Computed values

## tetragonal Sr3ZrTi2O9 (P4/mmm)
PBEsol results
hole effective mass (harmonic mean over directions): 1.400 m₀

## cubic ZrPtGe (F-43m)
PBEsol results
remark: without LO-TO splitting
ω_max(Γ): 213 cm^-1

## orthorhombic YGa3N4 (Cmmm)
PBE results
ΔHf: -0.31 eV/atom

## monoclinic InGaO3 (Cm), +1.5% strain applied along the [010] axis
PBEsol results
CBM effective mass: 0.18 m₀

## SnGeSb4Te8 (Cm)
HSE06@PBE results
remark: doubtful: the k-points may have missed a band edge, or a crossing of bands
calculated Eg: 0.15 eV

## tetragonal Ga4NPAs2 (P-42m), Imm2 atomic arrangement with 100% mixed pairs
PBEsol results
E − E(Amm2 ordering): -18.74 meV atom⁻¹

## cubic HfNi4Sn (F-43m)
PET-OMat-S (machine-learned potential) results
bulk modulus B: 163 GPa

## tetragonal Ti2ZrCN2 (I4/mmm), biaxially strained by -1.5% in the (110) plane
r²SCAN results
cell volume per atom: 10.5 Å3/atom